{"formula": "Rb2CoRh2S4", "sg": "Fmmm", "xc": "DFT (r2SCAN)", "onset of opposite-spin states below the top of the valence band [eV]": 0.27, "width of the fully spin-polarized energy window above the CBM [eV]": 0.36}
{"formula": "KCaCrO4", "sg": "P21/m", "xc": "r²SCAN+U", "onset of opposite-spin states below the top of the valence band [eV]": 2.30, "width of the fully spin-polarized energy window above the CBM [eV]": 0.81}
{"formula": "W3FeLi4O12", "sg": "P2", "xc": "r²SCAN+U", "onset of opposite-spin states below the top of the valence band [eV]": 0.97, "width of the fully spin-polarized energy window above the CBM [eV]": 0.06}
{"formula": "NpK2Cl7", "sg": "C2/c", "xc": "r²SCAN+U", "onset of opposite-spin states below the top of the valence band [eV]": 0.05, "width of the fully spin-polarized energy window above the CBM [eV]": 1.34}